Computed values

| formula | symmetry | case | functional | result |
|---|---|---|---|---|
| Ti₂ZrNbSi₈ | Cm, monoclinic | - | DFT-r2SCAN | density of states N(E) averaged over approximately E_F ± 0.4 eV 0.320 states/eV per atom; ΔE_mix vs. Amm2 TiNbSi₄ and Amm2 TiZrSi₄ 4.938 meV per atom |
| Ga₄Se₃S | Cm, monoclinic | isolated sheet, 2 monolayers | HSE06@PBE | computed min. direct gap 2.518 eV |